DFT results

At the DFT (r2SCAN) level, VNbSrO6 [Pna2_1, #33] shows a crystal density of 4.37 g cm⁻³, an E_compound − E_competing phases of 0 meV atom⁻¹ and a crystal binding energy relative to isolated atoms of 6.31 eV atom⁻¹. According to DFT (r2SCAN), Ru2ZnO5 [Cmcm, #63] has a crystal density of 6.04 g cm⁻³, an E_compound − E_competing phases of 209 meV atom⁻¹ and a crystal binding energy relative to isolated atoms of 4.63 eV atom⁻¹. According to optB86b-vdW, Zn2InAlSeS4 [R3m] has a crystal density of 4.19 g cm⁻³ and an E_compound − E_competing phases of 97 meV atom⁻¹. At the DFT (r2SCAN) level, Pd3H2 [Immm, #71] shows a crystal density of 10.76 g cm⁻³, an E_compound − E_competing phases of 36 meV atom⁻¹, a crystal binding energy relative to isolated atoms of 3.45 eV atom⁻¹ and a DOS at the Fermi level of 0.28 per eV per atom. At the DFT (PBEsol) level, Ru2WGa [Fm-3m] shows a crystal density of 13.48 g cm⁻³, an E_compound − E_competing phases of 92 meV atom⁻¹ and a DOS at the Fermi level of 1.30 per eV per atom. According to DFT (r2SCAN), MoZr3N5 [P2_1/m, #11] has a crystal density of 6.90 g cm⁻³, an E_compound − E_competing phases of 49 meV atom⁻¹ and a crystal binding energy relative to isolated atoms of 6.67 eV atom⁻¹. At the r2SCAN+U+rVV10 level, NbZrCo2F12 [R-3, #148] shows a crystal density of 4.14 g cm⁻³ and an E_compound − E_competing phases of 44 meV atom⁻¹. At the r2SCAN+rVV10 level, ditellurium bromide [C2/m, #12] shows a crystal density of 5.39 g cm⁻³, an E_compound − E_competing phases of 23 meV atom⁻¹ and a crystal binding energy relative to isolated atoms of 2.32 eV atom⁻¹. Measurements on Te2Br (orthorhombic, Pnma) find a density of 5.8 g/cm³. At the DFT (r2SCAN) level, ThCrSiN [P4/nmm] shows a crystal density of 7.30 g cm⁻³, a crystal binding energy relative to isolated atoms of 5.67 eV atom⁻¹ and a DOS at the Fermi level of 0.17 per eV per atom. At the DFT (r2SCAN) level, InGa2AlO6 [P-1] shows a crystal density of 5.70 g cm⁻³, an E_compound − E_competing phases of 14 meV atom⁻¹ and a crystal binding energy relative to isolated atoms of 5.19 eV atom⁻¹. According to DFT (r2SCAN), Ba2GaSbO6 [Fm-3m] has a crystal density of 7.13 g cm⁻³, an E_compound − E_competing phases of -7 meV atom⁻¹ and a crystal binding energy relative to isolated atoms of 5.07 eV atom⁻¹. According to r2SCAN+rVV10, MoIrO5 [P2_1/c, #14] has a crystal density of 7.33 g cm⁻³, an E_compound − E_competing phases of 78 meV atom⁻¹, a crystal binding energy relative to isolated atoms of 5.52 eV atom⁻¹ and a DOS at the Fermi level of 0.16 per eV per atom. According to DFT (PBEsol), GaMnCrNbC2 [P-6m2, #187] has a crystal density of 7.30 g cm⁻³, an E_compound − E_competing phases of 32 meV atom⁻¹ and a DOS at the Fermi level of 0.55 per eV per atom. At the DFT (r2SCAN) level, Zn3Mn2V5 [Pmm2, #25] shows a crystal density of 6.87 g cm⁻³, an E_compound − E_competing phases of 30 meV atom⁻¹, a crystal binding energy relative to isolated atoms of 3.54 eV atom⁻¹ and a DOS at the Fermi level of 0.54 per eV per atom. At the DFT (r2SCAN) level, AlMn3Nb2 [P6_3/mmc, #194] shows a crystal density of 7.07 g cm⁻³, a crystal binding energy relative to isolated atoms of 4.55 eV atom⁻¹ and a DOS at the Fermi level of 0.565 per eV per atom. At the DFT (r2SCAN) level, GeW2O7 [P-1, #2] shows a crystal density of 6.88 g cm⁻³, an E_compound − E_competing phases of 53 meV atom⁻¹, a crystal binding energy relative to isolated atoms of 6.06 eV atom⁻¹ and a DOS at the Fermi level of 0.10 per eV per atom. According to r2SCAN+U, PdCoSr2O4 [I4/mmm, #139] has a crystal density of 6.11 g cm⁻³ and an E_compound − E_competing phases of 31 meV atom⁻¹. At the r2SCAN+rVV10 level, CuAuGeSe3 [Pca21] shows a crystal density of 6.66 g cm⁻³, an E_compound − E_competing phases of 58 meV atom⁻¹ and a crystal binding energy relative to isolated atoms of 3.54 eV atom⁻¹. At the DFT (r2SCAN) level, MoZn2SrN4 [I-42d, #122] shows a crystal density of 5.17 g cm⁻³, an E_compound − E_competing phases of 178 meV atom⁻¹ and a crystal binding energy relative to isolated atoms of 4.13 eV atom⁻¹. According to DFT (r2SCAN), calcium dichloride [Fm-3m, #225] has a crystal density of 2.45 g cm⁻³, an E_compound − E_competing phases of 44 meV atom⁻¹ and a crystal binding energy relative to isolated atoms of 4.25 eV atom⁻¹. Experimentally, CaCl2 (Pnnm) has a cohesive energy of 291.5 kcal/mol. Experimentally, CaCl2 (hydrophilite, Pnnm) has a density of 2.15 g/cm³. According to DFT (r2SCAN), Mn2IrPd [I4/mmm] has a crystal density of 11.96 g cm⁻³, an E_compound − E_competing phases of 177 meV atom⁻¹, a crystal binding energy relative to isolated atoms of 4.75 eV atom⁻¹ and a DOS at the Fermi level of 0.51 per eV per atom. At the r2SCAN+rVV10 level, Y3GeTaCl5 [P2_1/m, #11] shows a crystal density of 4.87 g cm⁻³, an E_compound − E_competing phases of 352 meV atom⁻¹, a crystal binding energy relative to isolated atoms of 4.91 eV atom⁻¹ and a DOS at the Fermi level of 0.22 per eV per atom. At the r2SCAN+rVV10 level, barium metaborate [R-3c, #167] shows a crystal density of 3.82 g cm⁻³, an E_compound − E_competing phases of 25 meV atom⁻¹ and a crystal binding energy relative to isolated atoms of 6.67 eV atom⁻¹. Measurements on BaB2O4 (β, R3c) find a density of 3.849 g/cm³. At the r2SCAN+rVV10 level, PtAgSe2 [P2_1/m, #11] shows a crystal density of 9.53 g cm⁻³, an E_compound − E_competing phases of 28 meV atom⁻¹, a crystal binding energy relative to isolated atoms of 3.98 eV atom⁻¹ and a DOS at the Fermi level of 0.20 per eV per atom. According to r2SCAN+U+rVV10, HfNiBi2O6 [P2_1/m, #11] has a crystal density of 9.76 g cm⁻³ and an E_compound − E_competing phases of 64 meV atom⁻¹. At the DFT (r2SCAN) level, Pd5CoSe4 [I222, #23] shows a crystal density of 8.95 g cm⁻³, an E_compound − E_competing phases of 72 meV atom⁻¹, a crystal binding energy relative to isolated atoms of 3.78 eV atom⁻¹ and a DOS at the Fermi level of 0.53 per eV per atom. At the r2SCAN+rVV10 level, InBS3 [P-1, #2] shows a crystal density of 3.61 g cm⁻³, an E_compound − E_competing phases of 31 meV atom⁻¹ and a crystal binding energy relative to isolated atoms of 4.23 eV atom⁻¹. According to DFT (r2SCAN), IrGa2O5 [P2_1/c, #14] has a crystal density of 8.56 g cm⁻³, an E_compound − E_competing phases of 41 meV atom⁻¹, a crystal binding energy relative to isolated atoms of 5.00 eV atom⁻¹ and a DOS at the Fermi level of 0.21 per eV per atom. At the DFT (r2SCAN) level, MnTc3Re3B3 [P6_3mc, #186] shows a crystal density of 13.47 g cm⁻³, an E_compound − E_competing phases of 2 meV atom⁻¹, a crystal binding energy relative to isolated atoms of 6.63 eV atom⁻¹ and a DOS at the Fermi level of 0.48 per eV per atom. At the DFT (r2SCAN) level, Fe3B2 [P4/mbm, #127] shows a crystal density of 7.12 g cm⁻³, an E_compound − E_competing phases of -4 meV atom⁻¹, a crystal binding energy relative to isolated atoms of 5.52 eV atom⁻¹ and a DOS at the Fermi level of 0.43 per eV per atom. At the r2SCAN+rVV10 level, thorium(IV) selenide [Pnma, #62] shows a crystal density of 8.48 g cm⁻³, an E_compound − E_competing phases of -91 meV atom⁻¹ and a crystal binding energy relative to isolated atoms of 5.96 eV atom⁻¹. When it is measured, the density is 8.5 g/cm³ (PbCl2 type, X-ray density, X-ray diffraction). According to DFT (r2SCAN), cubic SrHfO3 [Pm-3m] has a crystal density of 7.47 g cm⁻³ and a crystal binding energy relative to isolated atoms of 6.95 eV atom⁻¹. Experiment gives SrHfO3 (orthorhombic perovskite, Pnma) a density of 7.6 g/cm³.